Simulation summary

S2 Sc1 Y1 in I4_1/amd, No. 141 by DFT-PBEsol -> net magnetic moment 0.00 μB per atom
Ag1 Bi1 In4 Na1 in P4/mmm, No. 123 by r2SCAN+rVV10 -> net magnetic moment 0.00 μB per atom
Li1 Rh1 S1 Se1 in P3m1, No. 156 by DFT-PBE -> net magnetic moment 0.00 μB per atom
Cl1 Hg1 I1 in I2_12_12_1, No. 24 by HSE06+D3 -> net magnetic moment 0.00 μB per atom
Hf1 Ni2 Te2 in P-3m1, No. 164 by DFT-PBE -> net magnetic moment 0.00 μB per atom
Cl1 Cs1 F2 in P4/mmm, No. 123 by r2SCAN+rVV10 -> net magnetic moment 0.00 μB per atom
Ca4 N4 Ti1 in P-1, No. 2 by DFT-PBEsol -> net magnetic moment 0.00 μB per atom
Ba1 Hg2 K1 Pb2 in P-6m2, No. 187 by DFT-PBE -> net magnetic moment 0.00 μB per atom
O2 Sr1 Zn1 in P4/mmm, No. 123 by DFT-r2SCAN -> net magnetic moment 0.00 μB per atom
As1 Ca2 O6 Sc1 in R-3, No. 148 by DFT-HSE06 -> net magnetic moment 0.00 μB per atom
Bi1 Br6 Cs2 Cu1 in Fm-3m, No. 225 by r2SCAN+rVV10 -> net magnetic moment 0.00 μB per atom
C8 Rb1 in P6/mmm, No. 191 by DFT-r2SCAN -> net magnetic moment 0.00 μB per atom